First-principles data

Calculations on an O atom (bonded to 1 In and 3 Zn; 2.95 Å from the defect) at an O vacancy holding one H (charge +1; as H on metal; the missing O was bonded to 1 In and 3 Zn; nearest metals Zn at 1.8 Å, Zn at 2.0 Å, In at 2.4 Å, Zn at 2.5 Å and Zn at 3.0 Å) in non-crystalline In-Zn oxide of metal composition In:Zn = 1:3 with r2SCAN (remark: such values missed their lab check; a learned potential made the glass) yield a ¹⁷O QCC (C_Q) of -2.48 MHz and an asymmetry ηQ of the quadrupole coupling tensor of 0.64.